{"compound": "BaTiF6", "space_group": "R-3m", "method": "r2SCAN", "remark": "without LO-TO splitting", "highest zone-center phonon [cm-1]": 618}